Crystal; Symmetry; System; Theory; Remark; Result
Nb4Co3Ir; I4/mmm; -4.5% [110] uniaxial strain, lateral dimensions fixed; HSE06; -; computed bandgap 0.00 eV
Cs2AuBr; R3m; -; HSE06; -; computed bandgap 3.32 eV
InGaSb2; R3m; -; PET-MAD-S 1.6 (machine-learned potential); -; V/N 32.0 A^3/atom
BaLuTe2; R-3m; -; HSE06; -; "density of states within about 0.2 eV of the Fermi energy 0.404 states/eV per atom; average Fermi velocity 6.272 10⁵ m/s"
Pd2NiSn; P4/mmm; -; MS-B86bl; -; "density of states within about 0.2 eV of the Fermi energy 0.471 states/eV per atom; average Fermi velocity 1.823 10⁵ m/s"
CrAs2; C2/m; uniaxial [001] strain of +4.5%; LDA (VWN); -; computed bandgap 0.00 eV
K6PbGeSe6; Cm; -; PBEsol; -; ΔHf -0.92 eV per atom
Al7As2Sb5; R3m; +2% [11-20] uniaxial strain, lateral dimensions fixed; HSE06; -; "computed lowest direct band-gap energy E_dir 0.971 eV; strain-induced change in total energy 3.737 meV per atom; longitudinal stress in uniaxial tension (+) or compression (−) 2.145 GPa"
Nb4Ni; C2/m; -; MACE-MPA-0 (machine-learned potential); -; "shear modulus (VRH average) 38.85 GPa; aggregate Young's modulus Y (VRH) 108.8 GPa; νH 0.400; aggregate compressional wave velocity VP 5.251 km s⁻¹; polycrystalline transverse sound velocity 2.141 km s⁻¹; Debye temperature from elastic wave velocities 281.4 K"
Ba2MgS2Br2; I4/mmm; +2% biaxial strain parallel to (100); PBEsol; -; "lowest optical phonon frequency at Γ (imaginary shown as negative) 41.76 cm⁻¹; mean electronic dielectric constant ε∞ 4.383; long-wavelength index of refraction (isotropic average) 2.094"
K2AlH5; P4/mmm; -; r2SCAN; -; V/N 15.3 A^3/atom
AgAl3; Pmmn; -; LDA; -; density of states within about 0.2 eV of the Fermi energy 0.285 states/eV per atom
Ge9C; R3m; uniaxial [0001] strain of +1.6%; GFN1-xTB (tight binding); -; V/N 22.2 A^3/atom
ZrRuFeSn; F-43m; +2.4% uniaxial strain along [110], other dimensions held; r2SCAN; doubtful: the gap is so narrow that the bands may be crossed or inverted; computed lowest direct band-gap energy E_dir 0.184 eV
Mg2B; R-3m; -; PET-OMAD-S (machine-learned potential); -; ΔHf -0.07 eV per atom
MgZn2Se3; Cmc21; at the lattice parameters of MgZn2S3; HSE06; -; computed lowest direct band-gap energy E_dir 3.622 eV
Hg2Mg2STe2Se; Amm2; at the lattice parameters of Cd2Mg2STe2Se; r2SCAN; -; lowest optical phonon frequency at Γ (imaginary shown as negative) 20.05 cm⁻¹
LaSe2; C2/m; -; HSE06; without LO-TO splitting; highest phonon wavenumber at q = 0 (without LO–TO splitting) 242 cm⁻¹
MoFe2Si; I4/mmm; -; PBEsol+DMFT; -; "largest long-lived d-shell local moment in the paramagnetic state 0.917 μB; maximum short-time (τ = 0) d-shell moment 1.853 μB; quasiparticle mass renormalisation 2.529"
Ga2Al2N3P; P3m1; uniaxial [1-100] strain of +1.6%; MGGAC; -; density of states within about 0.2 eV of the Fermi energy 0.031 states/eV per atom
TiPtHg; P4/nmm; +1.2% [100]/[001] shear strain; HSE06; without LO-TO splitting; highest phonon wavenumber at q = 0 (without LO–TO splitting) 266 cm⁻¹
Al6As5Sb; C222; at a pressure of 2 GPa; HSE06; -; computed lowest direct band-gap energy E_dir 1.820 eV
FeIr7; Fm-3m; -; MS0; not the ground state; V/N 13.6 A^3/atom
IrPdSi; F-43m; -; LDA+SOC; -; density of states within about 0.2 eV of the Fermi energy 0.367 states/eV per atom